Computed values

(101) surface of α-cristobalite SiO2 with a single-silanol density of 4.9 nm⁻², C atom (in C7H11HfN; bonded to 3 H and N; one of 2 alike) of the adsorbed product of the step O-Hf(C5H5)(NMe2)2* + H → O-Hf(C5H5)(NMe2)* + HNMe2 (earlier: HfCp(NMe2)3 binds at O-H and loses NMe2 as HNMe2), coverage 0.61 per nm² | HSE06 ΔSCF on r²SCAN+rVV10 geometries (remark: its lab check passed, but had no case like this; the product may have lower forms) | C 1s binding energy (referenced to the vacuum level of the adsorbate-free surface, calibrated to one measured line): 290.45 eV
Si(100)-(2×1):H,OH with one of each on every dimer and all OH along the same edge of the row, C atom (in C11H24N3Zr; bonded to 3 H and N; C-N 1.45 Å; one of 2 alike) of reacted ZrCp(NMe2)3 (turned into C11H24N3Zr (with H from the slab, on O)), coverage 0.85 per nm² | r²SCAN ΔSCF on r²SCAN+rVV10 geometries (remark: its lab check passed, but had no case like this; other products may be lower) | C 1s binding energy (referenced to the vacuum level of the adsorbate-free surface, calibrated to one measured line): 289.33 eV
amorphous Al2O3 surface at a coverage of 7.2 OH per nm², C atom (bonded to H and 2 N; one of 2 alike) of intact adsorbed 1,2,4-triazole, coverage 0.90 per nm² | r²SCAN ΔSCF on r²SCAN+rVV10 geometries (remark: one small patch, and a learned potential made the glass; the surface is metastable, as it has a lower form; less sure, as electrons probably drifted into a level that the hole pulls down) | C 1s binding energy (referenced to the vacuum level of the adsorbate-free surface, calibrated to one measured line): 292.10 eV
β-Si3N4(0001) surface with 6.0 NH2 and 6.0 NH groups per nm², C atom (in C7H9Ru; bonded to 3 H and C) of the adsorbed product of the step N-H* + Ru(EtCp)2 → N-Ru(EtCp)* + EtCpH, coverage 0.67 per nm² | r²SCAN ΔSCF on r²SCAN+rVV10 geometries (remark: its lab check passed, but had no case like this; the product may have lower forms) | C 1s binding energy (referenced to the vacuum level of the adsorbate-free surface, calibrated to one measured line): 289.04 eV
bare Pt(111), C atom (in C9H9O3Ru; bonded to 2 H, C and Ru; C-C 1.43 Å, C-Ru 2.18 Å) of the adsorbed product of the step Ru(dmbd)(CO)3 → C9H9O3Ru* + H* (Ru(dmbd)(CO)3 dissociates at a C-H bond of one of the diene's methyls; dmbd = 2,3-dimethylbutadiene), coverage 0.94 per nm² | r²SCAN ΔSCF on r²SCAN+rVV10 geometries (remark: its lab check passed, but had no case like this; the program warned about the relaxation's electronic state; the product may have lower forms; a charge-transfer final state, so the main line may lie higher) | C 1s binding energy (referenced to the Fermi level, calibrated to one measured line): 283.91 eV
Ru(0001) surface with a 1/4 ML p(2×2) oxygen adlayer in hcp hollow sites, C atom (in C6H18N3Sn; bonded to 3 H and N; C-N 1.41 Å) of reacted Sn(NMe2)4 (split into C6H18N3Sn (on Ru) and C2H6N (on Ru)), coverage 0.99 per nm² | r²SCAN ΔSCF on r²SCAN+rVV10 geometries (remark: its lab check passed, but had no case like this; other products may be lower) | C 1s binding energy (referenced to the Fermi level, calibrated to one measured line): 285.02 eV
hydroxylated m-HfO2(-111) slab with 2.3 singly coordinated and 2.3 bridge-bonded OH groups per nm² of surface, C atom (bonded to 2 C and F) of intact adsorbed hexafluorobutadiene, coverage 0.76 per nm² | PBEsol ΔSCF on r²SCAN+rVV10 geometries (remark: its lab check passed, but had no case like this; a bond of the surface opens) | C 1s binding energy (referenced to the vacuum level of the adsorbate-free surface, calibrated to one measured line): 292.19 eV
Mo(110) with one threefold-site O atom per two top-layer Mo atoms (2×1 periodicity), C atom (bonded to O and Mo; one of 5 alike) of intact adsorbed Mo(CO)6, coverage 0.89 per nm² | RPBE ΔSCF on r²SCAN+rVV10 geometries (remark: its lab check passed, but had no case like this; at best metastable, as a reacted form is lower) | C 1s binding energy (referenced to the Fermi level, calibrated to one measured line): 285.98 eV
bare (100) face of TiN, C atom (in C3H5O2; bonded to 2 O and C) of reacted EtCOOH (split into C3H5O2 (on Ti) and H (on Ti)), coverage 0.86 per nm² | r²SCAN ΔSCF on r²SCAN+rVV10 geometries (remark: its lab check passed, but had no case like this; other products may be lower) | C 1s binding energy (referenced to the Fermi level, calibrated to one measured line): 287.60 eV
gaseous bis(1-dimethylamino-2-methyl-2-propoxo)germanium (Ge(dmamp)2), C atom (bonded to O and 3 C; C-O 1.41 Å, C-C 1.53 to 1.54 Å), isolated molecule | RPBE ΔSCF on r²SCAN+rVV10 geometries | C 1s binding energy (referenced to the vacuum level, calibrated to one measured line): 291.21 eV | E_B(C 1s) − E_B(C 1s of C bonded to 4 H in gas-phase CH4): 0.37 eV
bare Rh(111), C atom (bonded to 3 H and N; one of 2 alike) of intact adsorbed HNMe2, coverage 1.01 per nm² | RPBE ΔSCF on r²SCAN+rVV10 geometries (remark: its lab check passed, but had no case like this) | C 1s binding energy (referenced to the Fermi level, calibrated to one measured line): 285.54 eV
(2×2) phase of fcc-site O on Ir(111) at 1/4 ML coverage, C atom (bonded to O and 2 C, and to O of the surface) of intact adsorbed hexafluoroacetylacetone (enol), coverage 0.98 per nm² | r²SCAN ΔSCF on r²SCAN+rVV10 geometries (remark: its lab check passed, but had no case like this; a bond of the surface opens) | C 1s binding energy (referenced to the Fermi level, calibrated to one measured line): 287.54 eV
hydroxylated anatase TiO2(001), with 4.7 terminal OH per nm², C atom (in C2H5S; bonded to 2 H, C and S) of the adsorbed product of the step OH* + EtSH → SEt* + H2O, coverage 0.78 per nm² | HSE06 ΔSCF on r²SCAN+rVV10 geometries (remark: its lab check passed, but had no case like this; the real surface's full reconstruction is left out; the product may have lower forms) | C 1s binding energy (referenced to the vacuum level of the adsorbate-free surface, calibrated to one measured line): 290.41 eV
gaseous benzaldehyde, C atom (bonded to H, O and C), isolated molecule | PBEsol ΔSCF on r²SCAN+rVV10 geometries | C 1s binding energy (referenced to the vacuum level, calibrated to one measured line): 292.98 eV | E_B(C 1s) − E_B(C 1s of C bonded to 4 H in gas-phase CH4): 2.14 eV
gaseous tricarbonyl(2,3-dimethylbutadiene)ruthenium (Ru(dmbd)(CO)3), C atom (bonded to O and Ru; one of 3 alike), isolated molecule | RPBE ΔSCF on r²SCAN+rVV10 geometries (remark: its lab check passed, but lacked some of these elements) | C 1s binding energy (referenced to the vacuum level, calibrated to one measured line): 292.69 eV | E_B(C 1s) − E_B(C 1s of C bonded to 4 H in gas-phase CH4): 1.85 eV
bare CoSi2(111) slab whose topmost trilayer is Si–Co–Si, C atom (in C3H9Si; bonded to 3 H and Si; one of 3 alike) of reacted SiHMe3 (split into C3H9Si (on Co) and H (on Co and Si)), coverage 0.91 per nm² | r²SCAN ΔSCF on r²SCAN+rVV10 geometries (remark: its lab check passed, but had no case like this; other products may be lower) | C 1s binding energy (referenced to the Fermi level, calibrated to one measured line): 283.01 eV
GaAs(110), with one OH on each top Ga and one H on each top As, C atom (in C3H9Si; bonded to 3 H and Si; one of 3 alike) of the adsorbed product of the step O-H* + SiMe3(NMe2) → O-SiMe3* + HNMe2, coverage 0.74 per nm² | r²SCAN ΔSCF on r²SCAN+rVV10 geometries (remark: its lab check passed, but had no case like this; the surface is metastable, as it has a lower form; the product may have lower forms) | C 1s binding energy (referenced to the vacuum level of the adsorbate-free surface, calibrated to one measured line): 288.60 eV
bare Al(111) surface, C atom (in CO; bonded to O, and to Al of the surface) of the adsorbed product of the step Mo(CO)6 → Mo(CO)5* + CO*, coverage 0.91 per nm² | RPBE ΔSCF on r²SCAN+rVV10 geometries (remark: its lab check passed, but had no case like this; the product may have lower forms) | C 1s binding energy (referenced to the Fermi level, calibrated to one measured line): 285.63 eV
bare, unpassivated amorphous InGaZnO4, C atom (in C6H18N3Si; bonded to 3 H and N; C-N 1.45 Å; one of 5 alike) of reacted SiH(NMe2)3 (split into C6H18N3Si (on O and Zn) and H (on Ga)), coverage 0.86 per nm² | r²SCAN ΔSCF on r²SCAN+rVV10 geometries (remark: its lab check passed, but had no case like this; one small patch, and a learned potential made the glass; other products may be lower) | C 1s binding energy (referenced to the vacuum level of the adsorbate-free surface, calibrated to one measured line): 291.79 eV
bare Cu(111) surface, C atom (bonded to N, and to 3 Cu of the surface) of intact adsorbed CN, coverage 1.14 per nm² | r²SCAN ΔSCF on r²SCAN+rVV10 geometries (remark: its lab check passed, but had no case like this) | C 1s binding energy (referenced to the Fermi level, calibrated to one measured line): 283.99 eV
bare MgO(100), C atom (bonded to 3 H and Al; one of 2 alike) of intact adsorbed AlMe2Cl, coverage 0.71 per nm² | PBEsol ΔSCF on r²SCAN+rVV10 geometries (remark: its lab check passed, but had no case like this) | C 1s binding energy (referenced to the vacuum level of the adsorbate-free surface, calibrated to one measured line): 287.95 eV
gaseous dicarbonyl(cyclopentadienyl)(ethyl)ruthenium (RuCpEt(CO)2), C atom (bonded to O and Ru; one of 2 alike), isolated molecule | PBEsol ΔSCF on r²SCAN+rVV10 geometries (remark: its lab check passed, but lacked some of these elements) | C 1s binding energy (referenced to the vacuum level, calibrated to one measured line): 292.67 eV | E_B(C 1s) − E_B(C 1s of C bonded to 4 H in gas-phase CH4): 1.83 eV
bare (001) surface of C54-TiSi2, C atom (in C2H5; bonded to 2 H and C, and to Si of the surface) of reacted GaEt3 (split into C4H10Ga (on Si and Ti) and C2H5 (on Si and Ti)), coverage 0.64 per nm² | RPBE ΔSCF on r²SCAN+rVV10 geometries (remark: its lab check passed, but had no case like this; the thin slab distorts; the surface is metastable, as it has a lower form; other products may be lower) | C 1s binding energy (referenced to the Fermi level, calibrated to one measured line): 284.26 eV
bare (110) face of RuAl, C atom (in C2H5Ga; bonded to 2 H, C and Ga) of reacted GaEt3 (split into C2H5Ga (on Al and Ru) and 2 × C2H5 (on Ru)), coverage 1.00 per nm² | PBEsol ΔSCF on r²SCAN+rVV10 geometries (remark: its lab check passed, but had no case like this; other products may be lower) | C 1s binding energy (referenced to the Fermi level, calibrated to one measured line): 284.05 eV
gaseous tetrakis(tert-butoxo)hafnium (Hf(OtBu)4), C atom (bonded to O and 3 C; one of 4 alike), isolated molecule | RPBE ΔSCF on r²SCAN+rVV10 geometries (remark: its lab check passed, but lacked some of these elements) | C 1s binding energy (referenced to the vacuum level, calibrated to one measured line): 291.65 eV | E_B(C 1s) − E_B(C 1s of C bonded to 4 H in gas-phase CH4): 0.81 eV
Si0.5Ge0.5(100)-(2×1), with one H on each dimer atom, C atom (in C4H10Al; bonded to 2 H, C and Al; one of 2 alike) of reacted AlEt3 (split into C4H10Al (on Ge) and C2H5 (on Si)), coverage 0.82 per nm² | r²SCAN ΔSCF on r²SCAN+rVV10 geometries (remark: its lab check passed, but had no case like this; one random arrangement of the alloy; other products may be lower) | C 1s binding energy (referenced to the vacuum level of the adsorbate-free surface, calibrated to one measured line): 288.42 eV
bare Co(0001) surface, C atom (in C2H5; bonded to 2 H and C, and to 3 Co of the surface) of reacted EtI (split into C2H5 (on Co) and I (on Co)), coverage 1.19 per nm² | RPBE ΔSCF on r²SCAN+rVV10 geometries (remark: its lab check passed, but had no case like this; other products may be lower) | C 1s binding energy (referenced to the Fermi level, calibrated to one measured line): 284.24 eV
OH-terminated m-ZrO2(-111) (4.5 bridging OH nm⁻²), C atom (in C9H24N3Zr; bonded to 3 H and N; one of 3 alike) of the adsorbed product of the step O-H* + Zr(NEtMe)4 → O-Zr(NEtMe)3* + HNEtMe, coverage 0.75 per nm² | PBEsol ΔSCF on r²SCAN+rVV10 geometries (remark: its lab check passed, but had no case like this; the product may have lower forms) | C 1s binding energy (referenced to the vacuum level of the adsorbate-free surface, calibrated to one measured line): 289.89 eV